Simulation summary

According to DFT-PBE, hexagonal antiperovskite Ba3BiN (remark: doubtful) has a formation energy from the elements of -0.78 eV atom⁻¹. According to DFT-PBEsol, As2In3P [P3m1] has a formation energy from the elements of -0.20 eV atom⁻¹. At the SevenNet-l3i5 (machine-learned potential) level, Cd3SSeTe [Cm] shows a formation energy from the elements of -0.56 eV atom⁻¹. According to DFT (LDA), ZrCuSiAs [P4/nmm] (remark: doubtful: it includes the strain energy of another functional's geometry) has a formation energy from the elements of -0.68 eV atom⁻¹. At the MACE-MPA-0 (machine-learned potential) level, Zr2Si [I4/mcm] shows a formation energy from the elements of -0.78 eV atom⁻¹. Experimentally, it has a formation enthalpy of -50 kcal/mol, or -0.723 eV/atom (CuAl2 type, 298 K). At the PBE+D3(BJ) level, a sheet of HfSnS2Se2 [Pm] (1 layer) shows a formation energy from the elements of -0.84 eV atom⁻¹. At the rev-vdW-DF2 level, AlLiSi [P4/nmm] (remark: doubtful: it includes the strain energy of another functional's geometry) shows a formation energy from the elements of -0.16 eV atom⁻¹. At the DFT-PBEsol level, PbSbAsO6 [P312] shows a formation energy from the elements of -1.39 eV atom⁻¹. At the DFT (LDA) level, MoSeTe [C2/m] shows a formation energy from the elements of -0.43 eV atom⁻¹. At the DFT-PBE level, CoSiTi [P-62m] shows a formation energy from the elements of -0.79 eV atom⁻¹. At the PET-MAD-S 1.6+D3(BJ) (machine-learned potential) level, Cd4S5TeZn2 [C2] shows a formation energy from the elements of -0.83 eV atom⁻¹. According to PBE+D3(BJ), a freestanding sheet of PdS6Ta2 [C2/m] (1L) has a formation energy from the elements of -0.86 eV atom⁻¹. At the DFT-r2SCAN level, a freestanding sheet of Ga2In2SSe3 [Cm] (1L) (remark: doubtful: it includes the strain energy of another functional's geometry) shows a formation energy from the elements of -0.67 eV atom⁻¹. According to MACE-MPA-0 (machine-learned potential), La3PTe2 [I4/mmm] has a formation energy from the elements of -1.63 eV atom⁻¹. At the r²SCAN+rVV10 level, a sheet of SnSb2Te4 [R-3m] (1 layer) (remark: doubtful: it includes the strain energy of another functional's geometry) shows a formation energy from the elements of -0.13 eV atom⁻¹. According to DFT-PBEsol, Fe2Mn [I4/mmm] (remark: doubtful) has a formation energy from the elements of 0.01 eV atom⁻¹. At the PBE+D3(BJ) level, a freestanding sheet of Bi2Se3Te3Y2 [Cm] (1L) shows a formation energy from the elements of -0.92 eV atom⁻¹. According to DFT-PBEsol, ordered TiGa0.5Al0.5 [Pmmm] has a formation energy from the elements of -0.47 eV atom⁻¹. According to DFT (LDA), As2Ga3In3P3Sb [Pm] (remark: doubtful: it includes the strain energy of another functional's geometry) has a formation energy from the elements of -0.19 eV atom⁻¹. At the DFT (LDA) level, AsBr3Ca2Sr [P4/mmm] shows a formation energy from the elements of -2.02 eV atom⁻¹. At the DFT-PBE level, α-SiZr shows a formation energy from the elements of -0.94 eV atom⁻¹. As measured, it has a formation enthalpy of -37 kcal/mol (FeB type, 298 K). According to PET-OMAD-S (machine-learned potential), 3R-S2Ta [R3m] (remark: doubtful: it includes the strain energy of another functional's geometry) has a formation energy from the elements of -1.12 eV atom⁻¹. In the lab, S2Ta (phase not stated) shows a formation enthalpy of -84.6 kcal/mol, or -1.22 eV/atom (298 K). At the SCAN level, PtSiZr [Pnma] (remark: doubtful: it includes the strain energy of another functional's geometry) shows a formation energy from the elements of -1.35 eV atom⁻¹. At the PW91 level, TlGaTeSe [Ima2] (remark: doubtful: it includes the strain energy of another functional's geometry) shows a formation energy from the elements of -0.44 eV atom⁻¹.